We ran r2SCAN+rVV10//rev-vdW-DF2 on the surface reaction N$_{2}$O_ads → NO_ads + N_ads on Rh(111) with 9.9 × 10¹⁴ cm⁻² of preadsorbed O (1.01 nm² surface supercell) (remark: not checked against measurements; the layer rearranges into a higher form than its reference, and a lower one may exist; the search may have missed a lower arrangement of the layer; the slab's lower magnetic state isn't used) and found that its surface reaction energy ΔE, each adsorbate in its own cell is 0.05 eV.
When a Ga atom (bonded to 5 O; 3.29 Å from the defect) at an O vacancy holding two H (charge 0; as two H on metals; the missing O was bonded to 3 Ga; nearest metals Ga at 1.9 Å, Ga at 1.9 Å, Ga at 2.1 Å, Ga at 3.1 Å and Ga at 3.6 Å) in amorphous indium-gallium oxide (1:5 In:Ga) is calculated with r2SCAN meta-GGA (remark: such values missed their lab check; a learned potential made the glass), the quadrupole interaction constant C_Q of the ⁷¹Ga nucleus is 12.0 MHz and the EFG tensor asymmetry is 0.28.
We ran r2SCAN+rVV10 on zb-AlN:In,La with In on 4.17% and La on 4.17% of cation sites (zero stress, one Al$_{44}$In$_{2}$La$_{2}$N$_{48}$ special quasirandom structure (SQS)) and found that its effective coordination number of N is 3.8 and its d$_{mean}$(N), bond length is 1.906 Å.
We ran r2SCAN meta-GGA on B replacing Ga complexed with As replacing N (B$_{Ga}$–As$_{N}$) in GaN (gallium nitride) (C1 geometry, q = +4) (remark: further local modes may be missing) and found that its average B–N bond length over 2 bonds to the defect B is 1.457 Å and its total spin magnetic moment is 0 μ_B.
When cleavage on the (111) plane of InP (F-43m) (cut between atomic planes 2.56 Å apart, with In outermost on one side and P on the other) is calculated with r2SCAN meta-GGA, the areal density of broken bonds is 6.6 per nm² and the longitudinal elastic constant normal to the plane is 129 GPa.
When the reaction O-SiMe(NMe2)2* + H2O → O-SiMe(NMe2)(OH)* + HNMe2 (co-reactant's ligand exchange; following O-H* + SiMe(NMe2)3 → O-SiMe(NMe2)2* + HNMe2; the grafted Si is bonded to one O of the surface) on SiO$_{2}$(101) (α-cristobalite, 4.9 single silanols/nm²) (1.63 nm² surface cell) is calculated with RPBE//r2SCAN+rVV10 (remark: not checked against measurements; includes a rearrangement after desorption; the by-product is still bonded), the volatile by-product desorption energy is -1.21 eV.
When thermal ALD of Ti5Si3 on Si/Ti-terminated Ti5Si3(0001) from TiCpCl3, then SiH2Cl2 (doses: 10 Pa for 2 s then 100 Pa for 10 s, with 5 s purges) is calculated with a mean-field microkinetic model on optB88-vdW//rev-vdW-DF2 (worse than guessing on published processes) (remark: this model missed its lab check; the model has no sink for the precursor's carbon, so any that stays limits growth; some by-products' volatility is assumed; etching, with solid C favoured; that may be false, as this functional puts deposition too far uphill; the amount may depend on the film's assumed reach), the net Si growth per cycle at 400 °C is -5.6 atoms/nm² and the net Ti growth per cycle at 400 °C is -9.4 atoms/nm².
When the vapor-phase conversion of Rh(CH$_{3}$)F$_{5}$ and Al(CH$_{3}$)$_{3}$ into Rh(CH$_{3}$)$_{2}$F$_{4}$ and Al(CH$_{3}$)$_{2}$F by exchange of ligands is calculated with transition-state theory with Eckart tunneling on ωB97M-V//ωB97X-D3(BJ) (remark: not checked against measurements; in ωB97M-V at 300 °C it's limited by collisions, so only an upper bound; a species has a lower, rearranged form; needs a change of spin, so may be far slower; a far lower saddle may exist; overstated, as the saddle lies below the reactants; the pair may be trapped as a complex; a path in another spin may be far faster; a species is a high-lying quartet, not what would really form), the base-10 logarithm of the bimolecular rate constant in cm³/(molecule·s) at 100 °C for the quartet pathway in the high-pressure limit is -9.5, the base-10 logarithm of the bimolecular rate constant in cm³/(molecule·s) at 200 °C for the quartet pathway in the high-pressure limit is -9.5, the base-10 logarithm of the bimolecular rate constant in cm³/(molecule·s) at 300 °C for the quartet pathway in the high-pressure limit is -9.4 and the base-10 logarithm of the bimolecular rate constant in cm³/(molecule·s) at 400 °C for the quartet pathway in the high-pressure limit is -9.4.
When Hf on Al's site in wurtzite AlN (P63mc) (charge -1, spin 1, about Cs symmetry, nucleus: Al with 4 N at 1.87 to 1.90 Å, 3.07 Å from the atom with the most spin) is calculated with DD-PBE0 on HSE06 geometries (remark: the ground state is unsure), the ²⁷Al quadrupolar coupling constant is -1.36 MHz and the spin density integrated over the atom's Voronoi cell is 0.015 electrons.
We ran r2SCAN meta-GGA on an unsupported (100) film with a thickness of 0.8 nm, made of tetragonal CuAl$_{2}$ (copper dialuminide) (I4/mcm, tetragonal) (atomic layers: 8, termination: Al on both faces, as-cut spacing to next Al layer: 1.09 Å, adsorbate: ordered H on top face, coverage: 3.5 atoms/nm², temperature: 300 K, transport direction: [010]) (remark: not checked against measurements) and found that its ballistic conductance per unit width at E − E$_{F}$ = -0.2 eV is 7.01 G₀/nm, its ballistic conductance per unit width at E − E$_{F}$ = -0.1 eV is 7.10 G₀/nm, its ballistic conductance per unit width at E − E$_{F}$ = +0.1 eV is 7.07 G₀/nm and its ballistic conductance per unit width at E − E$_{F}$ = +0.2 eV is 7.12 G₀/nm.
When an unsupported (0001) film with a thickness of 0.98 nm, made of trigonal Ta$_{2}$N (ditantalum nitride) (P-3m1, trigonal) (6 atomic planes, both surfaces ending in Ta 1.26 Å above the adjacent N plane as cut) is calculated with r2SCAN meta-GGA, the electronic density of states at the Fermi energy, N(E$_{F}$) is 0.373 states/(eV atom).
We ran r2SCAN meta-GGA on a H interstitial defect complexed with a Si vacancy (H$_{i}$–V$_{Si}$) in β-silicon nitride (total spin moment of 0 μB in the -1 charge state and 1 μB in the -2 charge state, with a metastable structure in the -2 charge state) (remark: one charge is never the lowest (negative U); the carrier moves to other atoms on the way, and a lower barrier may exist; one vibration describes it poorly; from an extrapolated curve; such barriers missed their lab check, and real ones can be far lower) and found that its nonradiative electron capture barrier in the Marcus approximation, charge state -1 before capture is 0.09 eV.
We ran PBEsol on HSE06 geometries on N on O's site next to Na on Mg's site in MgO (Fm-3m) (charge 0, spin 1, about C2v symmetry, nucleus: Mg with 5 O at 1.99 to 2.09 Å and 1 N at 2.19 Å, 2.19 Å from the atom with the most spin) and found that its magnesium-25 quadrupole coupling constant eQV_zz/h is 0.62 MHz and its spin density integrated over the atom's Voronoi cell is 0.026 electrons.
When a Fe interstitial defect (Fe$_{i}$) in α-aluminum oxide (total magnetic moment 2 μB for q = +4 and 1 μB for q = +3) is calculated with r2SCAN meta-GGA (remark: an unsure charge correction; one charge would lose its carrier to a band; such barriers missed their lab check, and real ones can be far lower), the classical activation energy for hole capture at charge +3, from the CC diagram is 0.33 eV and the E$_{b}$ (Marcus), hole capture, q = +3 is 0.33 eV.
When the decomposition of chemisorbed or physisorbed SiI$_{2}$ to surface-bound SiI and I on Co/Si-terminated CoSi$_{2}$(110) is calculated with rev-vdW-DF2, the I-Si bond length in the transition state (breaking bond) is 3.32 Å, the absolute value of the transition-state imaginary frequency, frozen slab is 54 cm-1, the net Bader charge on the adsorbate in the activated complex is -0.05 e and the ΔE$_{ZPE}$‡ for the forward reaction is 0.00 eV.
When intermediate 1 in the scission of the Si-N bond of SiBN (cluster model SiF$_{3}$-NHBH$_{2}$) by H$_{3}$PO$_{4}$ in an aqueous medium (3 further explicit waters, etchant at 1 mol/L, associative path; at this point: adduct) is calculated with ωB97M-V/SMD//B3LYP-D4, the Wiberg bond index of the Si–N bond to the leaving group is 0.71, the IAO charge on the central Si atom is 1.99 e, the IAO partial charge of the leaving nitrogen atom is -0.96 e and the WBI(Si–O, new bond) is 0.46.
When the gas-phase protolysis WH2Cp2 + CH3SH → WH2(CH3S)Cp + CpH is calculated with PBE0-D3(BJ)//ωB97X-D3(BJ) (remark: the same calculation in ωB97M-V missed its lab check on activation energies; the saddle lies below the separated products; part of the path wasn't followed, so the barrier may be higher), the ΔH‡ (298 K, singlet path, vs. separated reactants) is 114.8 kJ/mol.
When 1L AlInTe$_{3}$ (α-In$_{2}$Se$_{3}$ prototype, bottom→top Te-Al-Te-In-Te) (homogeneous switching at fixed cell, polar state with the fourfold cation beneath) is calculated with DFT-LDA (remark: not checked against measurements; the gap closes away from the polar form, so it's sensitive to the k-mesh), the polarization reversal barrier out of the polar state is 36.12 meV per 5-atom cell and the polarisation back-switching barrier from the reversed form is 101.79 meV per 5-atom cell.
When interstitial H in a non-crystalline In-Hf-Zn mixed oxide (In:Hf:Zn = 3:1:2 by moles of metal) (N = 145 atoms, sample 3) is calculated with HSE06 (relaxed in HSE06) + transition-state theory with r2SCAN prefactors (remark: a learned potential made the glass; the activation energy is too high, to judge by measurements on In-Ga-Zn oxides), the log10 of the defect diffusivity in cm²/s, charge +1, 100 °C is -18.3, the log10 of the defect diffusivity in cm²/s, charge +1, 200 °C is -14.8, the log10 of the defect diffusivity in cm²/s, charge +1, 300 °C is -12.5 and the log10 of the defect diffusivity in cm²/s, charge +1, 400 °C is -10.9.
We ran RPBE on rescaled rev-vdW-DF2 geometries on Sb substituted for one N atom 0.8 Å below the N-terminated ε-TaN(10-11) surface (Sb shifts off the site during geometry optimization) (remark: the same calculation in rev-vdW-DF2 missed its lab check on pure metals) and found that its E$_{f}$(Sb_N), Sb reference SbH$_{3}$(g) − 3/2 H$_{2}$, removed N to NH$_{3}$(g) − 3/2 H$_{2}$ is -0.53 eV and its segregation energy ΔE$_{seg}$ referenced to a like site 4.8 Å beneath the surface (negative values favour this site) is -8.63 eV.
We ran PBEsol + non-self-consistent spin-orbit coupling on rescaled r2SCAN geometries on tetragonal Al$_{3}$Os$_{2}$ (I4/mmm, tetragonal) (remark: not checked against measurements) and found that its bulk ballistic conductance per unit area along [100] at 300 K is 0.565 ×10¹⁵ S/m².
When an In cluster of 5 atoms on the Si(111) surface, each top Si site bearing a single CH$_{3}$ (prior to any reaction with the substrate) is calculated with DFT (PBEsol) (remark: the same calculation in r2SCAN+rVV10 missed its lab check; the flat form isn't level), the relative energy of the upright or heaped isomer with respect to the flat-lying isomer is -0.09 eV.
We ran HSE06 on r2SCAN geometries on diamond (space group Fd-3m) doped with 1.56 at.% substitutional germanium on carbon sites (2.8×10²¹ atoms/cm³) (periodic neutral impurities, r2SCAN lattice of the undoped host, spin-orbit coupling neglected) (remark: not checked against measurements) and found that its change in VBM energy due to doping, with the host atom cores as reference is 0.208 eV, its Bloch character retained by the valence band edge is 89 %, its Ge character of the VBM is 5.9 %, its doping-induced conduction band edge shift (aligned at the host cores) is -0.028 eV, its spectral weight retained by the conduction band edge is 96 % and its Ge-projected weight of the conduction-band edge is 3.8 %.
We ran RPBE//rev-vdW-DF2 on the step H$_{2}$O* → OH* + H* on p-cymene-precovered Ru(0001) (0.6 p-cymene/nm²) (1.59 nm² cell, cymene: p-cymene) (remark: any barrier to entering the layer is left out) and found that its transition-state energy relative to the gas-phase reactant is 0.65 eV.